formula & symmetry & case & theory & remark & result \\
\hline
amorphous In-Ga-Zn oxide (In:Ga:Zn = 2:1:3) & - & O atom (bonded to 2 In and 1 Zn; 3.08 Å from the defect) at an O vacancy (charge 0; the missing O was bonded to 2 In and 1 Zn; nearest metals In at 1.7 Å, In at 2.2 Å, Zn at 2.4 Å, In at 3.0 Å and In at 3.1 Å) & r²SCAN & such values missed their lab check; a learned potential made the glass & quadrupole coupling C_Q of ¹⁷O 3.76 MHz; field-gradient asymmetry η 0.70 \\
germanium (Ge) & - & point defect Ag_Ge, at the measured lattice, charge -2, spin 1/2, about Cs symmetry, nucleus: Ge with 4 Ge at 2.45 to 2.46 Å, 6.09 Å from the atom with the most spin, mean of 2 alike & HSE & probably depends on the cell's size; sensitive to the k-mesh & net spin on the atom (in its Voronoi cell) 0.034 electrons; net s spin on the atom (in its PAW sphere) 0.004 electrons; net p spin on the atom (in its PAW sphere) 0.017 electrons; net d spin on the atom (in its PAW sphere) 0.002 electrons \\
hydroxylated α-Al2O3(0001), with 15.3 bridging OH per nm² & - & band of the Ru-C stretch of CH bonded to two C and Ru (mixed with the skeletal bend at CH bonded to two C and Ru; the lower in wavenumber of 2 such; one mode per cell) at the reacting site after the step Ru(chd)(CO)3 → Ru(chd)(CO)2* + CO (chd = 1,3-cyclohexadiene), 1.4 nm² cell & rev-vdW-DF2 & not checked against measurements; the product may have lower forms & infrared intensity (per cell, field normal to the surface) 0.2 km/mol \\
thermal ALD of TaN on N-terminated ε-TaN(10-11) from Ta(N(CH3)2)5, then NH3 & - & doses: 10 Pa for 2 s then 100 Pa for 10 s, with 5 s purges & a mean-field microkinetic model on rev-vdW-DF2 (worse than guessing on published processes) & this model missed its lab check; the model lacks some of a nitride's states, so a lack of growth may be false; the model has no sink for the precursor's carbon, so any that stays limits growth; no growth of TaN, with solid C favoured; that may be false, as this functional puts deposition too far uphill & net N growth per cycle (200 °C) 0.00 atoms/nm²; net Ta growth per cycle (200 °C) 0.00 atoms/nm²; net N growth per cycle (300 °C) 0.00 atoms/nm²; net Ta growth per cycle (300 °C) 0.00 atoms/nm² \\
TaAs & I41md & free-standing 1.17 nm thick (001) film, 8 atomic layers, unlike faces with the top one Ta-terminated, with 8.4 F atoms/nm² adsorbed in an ordered layer on the top face & r²SCAN & not checked against measurements; for the clean film: magnetic here, unlike the bulk, perhaps spuriously & adsorption energy per F atom (against ½ F2, negative if bound, without zero-point energy) -5.05 eV \\
amorphous In-Ga-Zn-O (In:Ga:Zn = 2:3:1) & - & In atom (neighbours O at 2.11, 2.18, 2.18 and 2.20 Å; H at 1.79 Å; nearest metal Ga at 2.82 Å; 1.79 Å from the defect) at interstitial H (charge -1; as H on metal; nearest metals In at 1.8 Å, In at 2.1 Å, Ga at 2.7 Å, Ga at 2.8 Å and In at 3.2 Å) & LAK on r²SCAN geometries & such values missed their lab check, which had only other elements; a learned potential made the glass; the structure isn't a minimum in HSE06; usually not the lowest form at this charge; includes a lasting rearrangement of the glass & quadrupole coupling C_Q of ¹¹⁵In 188 MHz; field-gradient asymmetry η 0.07 \\
c-boron nitride & - & Mg_B-Va_N associate, charge +1, spin 1/2, about C3v symmetry, nucleus: N with 4 B at 1.48 to 1.61 Å, 1.48 Å from the atom with the most spin, mean of 3 alike & r²SCAN on HSE06 geometries & in a test radical the isotropic part was over 25% off the all-electron value & isotropic ¹⁴N hyperfine coupling a 1.32 MHz; axial ¹⁴N hyperfine coupling b (A∥ = a + 2b) 1.49 MHz \\
α-AlF3(01-12), six-coordinated site & - & reaction Al(OH)2* + F* → Al vacancy + AlF(OH)2(g) at a top Al atom (originally bonded to 6 F), 1.92 nm² surface cell & rev-vdW-DF2//r²SCAN+rVV10 & not checked against measurements & desorption energy of the etch product 5.57 eV \\
CH3NH2 adsorbed on the Al/Ru-terminated RuAl(110) surface & - & - & rev-vdW-DF2 & - & shortest bond from adsorbate N to surface Ru 2.24 Å; C-H bond length within the adsorbate 1.10 Å; C-N bond length within the adsorbate 1.48 Å; N-H bond length within the adsorbate 1.02 Å \\
reaction AlH(acac)* → Al(acac)* + H* on Al/Cu-terminated θ-CuAl2(101) & - & acac: acetylacetonate & harmonic transition-state theory on r²SCAN+rVV10//rev-vdW-DF2 & the same calculation in rev-vdW-DF2 missed its lab check on barriers & log10 of the forward rate constant in s⁻¹ (200 °C) 8.6; log10 of the forward rate constant in s⁻¹ (300 °C) 9.8; log10 of the forward rate constant in s⁻¹ (400 °C) 10.6; log10 of the backward rate constant in s⁻¹ (300 °C, per site at unit coverages) 10.4 \\
amorphous InZnO_x (In/Zn = 5/1) & - & In atom (with a share of the trapped electrons; neighbours O at 2.13, 2.19 and 2.36 Å; nearest metal Zn at 2.66 Å; 3.1 Å from the defect) at interstitial H (charge -1; as a hydroxyl; nearest metals Zn at 2.3 Å, Zn at 2.6 Å, In at 2.7 Å, In at 2.7 Å and In at 3.0 Å) & HSE06 on r²SCAN geometries & such values missed their lab check, which had only other elements; a learned potential made the glass; it may ionize in a larger cell; metals trap two of the electrons, and in HSE06 such forms are almost never as stable as charge +1; includes a lasting rearrangement of the glass & quadrupole coupling C_Q of ¹¹⁵In -379 MHz; field-gradient asymmetry η 0.73 \\
wurtzite AlN with Ga on 16.7% of the cation sites and La on 16.7% of the cation sites & - & stress-free, one quasi-random Al32Ga8La8N48 cell, lowest unconstrained path found for polarization reversal in 48 formula units & HSE06 on r²SCAN+rVV10 geometries & - & computed band gap (at the transition state) 3.12 eV \\
CH2CCC adsorbed on Co/Si-terminated CoSi2(110) & - & - & r²SCAN+rVV10//rev-vdW-DF2 & the same calculation in rev-vdW-DF2 missed its lab check & formation energy (against CH4(g) and H2(g)) 5.91 eV \\
amorphous Ga-Zn oxide (Ga:Zn = 1:1) & - & O atom (bonded to 1 Ga and 3 Zn at 1.84 to 2.17 Å), defect-free, quenched sample 5 & LAK on r²SCAN geometries & such values missed their lab check; a learned potential made the glass & quadrupole coupling C_Q of ¹⁷O 3.12 MHz \\
initially clean Rh(100) after adsorption of 0.9 S atoms per nm² & - & 1.15 nm² surface cell & r²SCAN+rVV10 & its electronic state is in doubt & mean Bader charge before the modification (surface Rh bonded to 1 S of the added atoms) -0.04 e; mean Bader charge after the modification (surface Rh bonded to 1 S of the added atoms) 0.06 e; mean length of the intact back bonds to Rh before the modification (surface Rh bonded to 1 S of the added atoms) 2.650 Å; mean length of the intact back bonds to Rh after the modification (surface Rh bonded to 1 S of the added atoms) 2.681 Å \\
m-zirconium oxide & - & vanadium-on-zirconium substitution, charge +2, spin 1/2, about C1 symmetry, nucleus: V with 6 O at 1.71 to 2.35 Å, part of the defect, 2.86 Å from the atom with the most spin & DD-PBE0 on HSE06 geometries & transition-metal guests' couplings missed their lab check; a lower, rearranged state exists & isotropic ⁵¹V hyperfine coupling a -3.35 MHz; axial ⁵¹V hyperfine coupling b (A∥ = a + 2b) 0.99 MHz \\
loss of one O atom from adsorbed MoO2Br2 to the Mo(321) surface, leaving MoOBr2* and O*, at a NH precoverage of 12.6 per nm² & - & surface cell area 1.11 nm² & rev-vdW-DF2 & this method missed its lab check on clean surfaces' barriers; it may split as it lands; a ligand has nearly left the adsorbed molecule; the barrier may be far too high, as the top wasn't joined to the reactant; no saddle, as the path falls straight to the products & energy of the proposed path's top above the adsorbed reactant 0.71 eV \\
an extra O atom in amorphous Cu50Zr50 & - & mean over cells & r²SCAN on a learned potential's geometries & a learned potential made the glass & mean hop length along the easiest endless path 1.6 Å \\
Ni(N,N,N',N'-tetramethylethylenediamine)(CH3)Cl* + H* → Ni(N,N,N',N'-tetramethylethylenediamine)Cl* + CH4* on Ni(111) & - & tmeda: tetramethylethylenediamine & RPBE//rev-vdW-DF2 & only an estimate, as no saddle converged; further bonds break past the saddle & activation barrier from the separately adsorbed reactants 1.03 eV \\
fluorinated monoclinic ZrO2(-111), with 18.0 F per nm² & - & reaction Zr(NMe2)2* + F* + Ga(NMe2)3(g) → Zr(NMe2)3* + GaF(NMe2)2(g) at a top Zr atom (originally bonded to 6 F; already out on the surface, 6.4 Å from its lattice site), in a rebuilt form of the surface, 1.33 nm² cell & r²SCAN+rVV10 & not checked against measurements; includes a rearrangement of the surface; the last uptake includes an O atom's return to its site; the surface has many rebuilt forms, and lower ones may exist; the surface is metastable, as it has a lower form & reaction energy of the ligand's uptake 0.79 eV \\
baddeleyite-type hafnium dioxide & - & Sn_Hf-O_i associate, charge -1, spin 1/2, about C1 symmetry, nucleus: O with 2 O at 2.04 to 2.31 Å and 3 Hf at 2.10 to 2.34 Å, part of the defect and with the most spin & PBEsol on HSE06 geometries & this charge is never the stable one & isotropic ¹⁷O hyperfine coupling a -34.8 MHz; axial ¹⁷O hyperfine coupling b (A∥ = a + 2b) -83.9 MHz; quadrupole coupling eQVzz/h of ¹⁷O -7.15 MHz; net spin on the atom (in its Voronoi cell) 0.528 electrons \\
monoclinic gallia & - & C_O-C_O associate, charge +1, spin 1/2, on the O site with 3 Ga at a mean 1.91 Å and the O site with 3 Ga at a mean 1.91 Å, about Ci symmetry, nucleus: O with 3 Ga at 1.83 to 1.95 Å, 2.72 Å from the atom with the most spin, mean of 2 alike & HSE & - & principal ¹⁷O hyperfine value (smallest in size) -3.60 MHz; principal ¹⁷O hyperfine value (middle in size) -3.95 MHz; principal ¹⁷O hyperfine value (largest in size) -13.2 MHz; core-polarization part of the isotropic ¹⁷O hyperfine coupling 2.45 MHz \\
zinc-blende ZnS & F-43m, #216 & Mg_Zn-Va_Zn associate, in the lowest-energy configuration along its migration path & r²SCAN & a rival form or path lies close; not checked against measurements & relaxation volume (charge -2, Fermi level at the valence band top) -3.3 Å³; relaxation volume (charge -2, Fermi level at the conduction band bottom) -22.0 Å³ \\
amorphous In-Ga-Zn-O (In:Ga:Zn = 3:2:1) & - & O atom (bonded to 1 In, 2 Ga and 1 Zn; 2.46 Å from the defect) at an O vacancy holding one H (charge -1; as H on metal; the missing O was bonded to 2 In, 1 Ga and 1 Zn; nearest metals Ga at 1.9 Å, Zn at 2.1 Å, In at 2.2 Å, In at 2.4 Å and In at 3.6 Å) & LAK on r²SCAN geometries & such values missed their lab check; a learned potential made the glass; it may ionize in a larger cell; metals trap two of the electrons, and in HSE06 such forms are almost never as stable as charge +1 & quadrupole coupling C_Q of ¹⁷O -2.18 MHz \\
Si(111), with one Cl on each top Si atom & - & O atom (in O2Ru; bonded to Ru, and to Si of the surface) of reacted RuO4 (split into ClO2Ru (with Cl from the slab, on Si) and 2 × O (on Si)), coverage 0.87 per nm² & PBEsol ΔSCF on r²SCAN+rVV10 geometries & its lab check passed, but had no case like this; other products may be lower; less sure, as electrons probably drifted into a level that the hole pulls down & core-level O 1s binding energy (from the vacuum level of the adsorbate-free surface, calibrated to one measured line) 536.63 eV \\
gallium(III) arsenide (GaAs) & - & As_Ga-Be_Ga associate, charge state +1 & r²SCAN & - & Bader charge of As (one atom 1.4 Å from the defect's centre) -0.60 e; Bader charge of As (one atom 2.0 Å from the defect's centre) 0.06 e; Bader charge of As (mean over 2 atoms 3.0 Å from the defect's centre) -0.92 e; Bader charge of As (mean over 2 atoms 3.2 Å from the defect's centre) -0.43 e; Bader charge of Ga (mean over 2 atoms 3.4 Å from the defect's centre) 0.66 e; Bader charge of As (one atom 4.0 Å from the defect's centre) -0.91 e \\
interstitial O at the coincidence interface of RuAl(110) with O-terminated α-quartz SiO2(0001) & - & areal solute density 1/1.26 nm⁻², commensurate 10:6 surface cells, θ = 0°, ε(SiO2) = 1.1%, -1% & GGA-PBEsol & not checked against measurements; an idealized interface, with no sites tried inside the SiO2; the partner has distorted; the interface was relaxed in a higher electronic state & segregation energy from an interstitial site in bulk RuAl (negative if bound) (most stable site) -3.15 eV \\
clean NiSi(010) surface (indexed in Pnma with b as the shortest axis) & - & surface Si atom (bonded to 4 Ni and Si, and to N of the adsorbate; level with the adsorbate-free surface's top heavy atom) beside intact adsorbed tBuNH2, 0.89 nm⁻² coverage & PBEsol ΔSCF on r²SCAN+rVV10 geometries & its lab check passed, but had no case like this; the thin slab distorts; the surface is metastable, as it has a lower form & core-level Si 2p3/2 binding energy (from the Fermi level, calibrated to one measured line) 100.01 eV; core-level Si 2p3/2 binding-energy shift (relative to the substrate's own line) 0.24 eV \\
interstitial Y in phosphosilicate glass, one P to every eight Si & - & q = 0, average of the lowest-energy sites of the cells & HSE06 on r²SCAN geometries & not checked against measurements; the glass is a bond-switching model & solution energy (against a free Y atom) -5.80 eV \\
substitutionally As-doped HfS2 (P-3m1, 2.08% of S sites, 6.2×10²⁰ cm⁻³) & - & bulk layered host at its undoped r2SCAN+rVV10 lattice constants, regularly spaced neutral dopants, without spin-orbit effects & HSE06 on r²SCAN+rVV10 geometries & not checked against measurements; the valence band edge is ill-defined & shift on doping of the lowest level into which the valence band edge splits (minority spin) -0.145 eV; spectral weight of the lowest level into which the valence band edge splits (minority spin) 53 %; shift on doping of the second-lowest level into which the valence band edge splits (minority spin) 0.066 eV; spectral weight of the second-lowest level into which the valence band edge splits (minority spin) 21 %; shift on doping of the third-lowest level into which the valence band edge splits (minority spin) 1.133 eV; spectral weight of the third-lowest level into which the valence band edge splits (minority spin) 18 % \\
β-Si3N4 (0001) surface with NH2 and NH densities of 6.0 and 6.0 nm⁻², respectively & - & reaction N-H* + Hf(OMe)4 → N-Hf(OMe)3* + MeOH (first ligand exchange), 1.50 nm² surface cell & ωB97M-V//r²SCAN+rVV10 & r2SCAN+rVV10 missed its lab check on barriers; the path ends above the lowest product, and the step's own rise may be far lower & overall barrier (largest rise from any state to a later one, desorption included) 1.35 eV \\
gas-phase reaction TaBr4F + HF → TaBr3F2 + HBr & - & - & ωB97X-D3(BJ) & - & activation entropy at 298 K and 1 bar (from separated reactants, singlet path) -138.6 J/(mol K); zero-point contribution to the activation enthalpy (from separated reactants, singlet path) -5.0 kJ/mol \\